| crystal | symmetry | system | theory | remark | specific surface energy [J/m2] |
|---|---|---|---|---|---|
| C11b MoGe₂ | - | (100)-oriented surface, 9.9 Å thin film | DFT (r2SCAN) | - | 2.09 |
| Pb₂OF₂ | P4₂/nmc, tetragonal | (100)-oriented surface, 16.3 Å thin film | DFT-PBEsol | - | 0.31 |
| Zn₂Zr₃Sc₂ | R3m, rhombohedral | (112̄0)-oriented surface, 11.9 Å thin film | SevenNet-l3i5 (machine-learned potential) | - | 0.86 |
| AlGaIn₂Se₆ | C2/c, monoclinic | (110)-oriented surface, 8.7 Å thin film | hybrid DFT (HSE06) | - | 0.29 |
| AgAu₄ | C2/m, monoclinic | (110)-oriented surface, 6.9 Å thin film | hybrid DFT (HSE06) | doubtful: it includes the strain energy of another functional's geometry | 1.05 |
| Sn₂Ru | I4/mcm, tetragonal | (100)-oriented surface, 15.9 Å thin film | hybrid DFT (HSE06) | doubtful: it includes the strain energy of another functional's geometry | 1.27 |
| BiSnPt₂ | Pmmn, orthorhombic | (100)-oriented surface, 8.4 Å thin film | PET-OMAD-S (machine-learned potential) | - | 0.95 |
| BiCaO₂I | I4mm, tetragonal | (100)-oriented surface, 8.0 Å thin film | MACE-MPA-0 (machine-learned potential) | - | 0.44 |